First-principles data

Compound & Symmetry & Case & Functional & Remark & Result \\
\hline
VCo8 & I4/mmm & (110) surface, 15.7 Å film & r2SCAN meta-GGA & doubtful & surface energy 2.47 J/m² \\
MgLa2Zn4In3 & C222 & Pb substituting for In (4-fold site), 1 in 9 & DFT-LDA & - & density of states within about 0.4 eV of the Fermi level 0.356 states/eV per atom \\
Sc5Ge2Te2 & Cmce, no. 64 & neutral Sc antisite on the Ge site (Sc_Ge), 36-atom host supercell & r2SCAN+D3(BJ) & - & density of states within about 0.4 eV of the Fermi level 0.822 states/eV per atom \\
CeLuGa2O6 & R32 & - & PBEsol+SOC & - & density of states within about 0.4 eV of the Fermi level 0.681 states/eV per atom; largest spin moment on one atom 0.901 μB; largest orbital moment on one atom, in size 0.958 μB \\
Cs2AgCuO4 & Amm2, no. 38 & - & r2SCAN meta-GGA & - & computed widest gap near the Fermi level 1.395 eV; computed gap between filled and empty levels 1.395 eV \\
Ti6Ga2C & Fm-3m, no. 225 & (111) slab, 4.7 Å slab & HSE06 hybrid DFT & - & density of states within about 0.2 eV of the Fermi level 0.310 states/eV per atom; spin polarisation near the Fermi level 30.16 %; largest spin moment on one atom 0.729 μB \\
LaZn2In & Pmma, no. 51 & - & r2SCAN meta-GGA & - & energy of formation -0.45 eV per atom \\
Ag2AlF5 & Immm, no. 71 & (100) slab, 9.2 Å slab & HSE06 hybrid DFT & - & mean distance to the nearest neighbour 1.950 Å; distance between the film's outermost nuclei 7.609 Å; shortest distance between two atoms 1.745 Å \\
PtS2 & Fd-3m, no. 227 & (001) slab, 12.5 Å slab & r2SCAN meta-GGA & - & mean distance to the nearest neighbour 2.350 Å; distance between the film's outermost nuclei 9.802 Å; shortest distance between two atoms 2.273 Å \\
Ba4Mg3Ag & P4/mmm, no. 123 & (110) slab, 8.9 Å slab & r2SCAN meta-GGA & - & mean distance to the nearest neighbour 3.584 Å; distance between the film's outermost nuclei 6.251 Å; shortest distance between two atoms 3.364 Å \\
Rh3Co7 & Amm2, no. 38 & - & r2SCAN meta-GGA & - & lattice constant a 4.104 Å; lattice constant b 12.95 Å; lattice constant c 4.461 Å; density 10.11 g/cm³; mean distance to the nearest neighbour 2.507 Å; shortest distance between two atoms 2.471 Å \\
Zn2IrPd5 & Cmmm, no. 65 & - & r2SCAN meta-GGA & - & density of states within about 0.4 eV of the Fermi level 0.837 states/eV per atom \\
TiMo2SiC4 & P3m1, no. 156 & neutral C vacancy defect (v_C) (next to 1 Mo and 3 Ti), 32-atom host supercell & HSE06 hybrid DFT & doubtful: the cell, or its vacuum, may be too small for this result & density of states within about 0.4 eV of the Fermi level 0.175 states/eV per atom \\
Hf2MnRh & - & (110) slab, roughly 9 Å in thickness, outermost Mn sites occupied by Ir & HSE06 hybrid DFT & - & work function 4.41 eV \\
ScNiAl4 & P21/m, no. 11 & (110) slab, 3.8 Å slab & HSE06 hybrid DFT & - & work function 4.20 eV \\
Nb3Ir & Pm-3n, no. 223 & - & mBEEF & - & density of states within about 0.4 eV of the Fermi level 0.716 states/eV per atom \\
Ga3Al2AsP3Sb & C2, no. 5 & - & r2SCAN meta-GGA & - & mean electron mass 0.21 electron masses \\
Mo2C & P-31m & Au substituting for Mo, 5.56% Au & r2SCAN meta-GGA & - & lattice constant a 5.217 Å; lattice constant c 4.791 Å; mean distance from the doped site to its 3 nearest neighbours 2.265 Å; change in volume per atom 1.072 % \\
ScHf2NiCu2Al3 & Amm2, no. 38 & neutral Cu vacancy defect (v_Cu), 36-atom host supercell & MS-B86bl & - & density of states within about 0.4 eV of the Fermi level 0.594 states/eV per atom \\
SrPdP & P-6m2, no. 187 & - & DFT (PBEsol) & - & elastic constant C13 43.90 GPa; elastic constant C33 102.8 GPa; elastic constant C44 33.03 GPa; Poisson's ratio (Hill average) 0.313; longitudinal speed of sound in a polycrystal 4.730 km/s; transverse speed of sound in a polycrystal 2.466 km/s \\
LiCdHgGaTe4 & I-4, no. 82 & - & HSE06 hybrid DFT & - & energy of formation -0.59 eV per atom \\
PtAg3 & I4/mmm & (100) surface, 4.0 Å film & MACE-MPA-0 (machine-learned potential) & - & surface energy 0.97 J/m² \\
La2YSb2 & P4/mbm, no. 127 & (100) slab, 12.5 Å slab & optPBE-vdW & - & density of states within about 0.2 eV of the Fermi level 1.271 states/eV per atom \\
Na2ZrTeO6 & R-3, no. 148 & (11-20) slab, 5.5 Å slab & HSE06 hybrid DFT & - & electron affinity 2.87 eV \\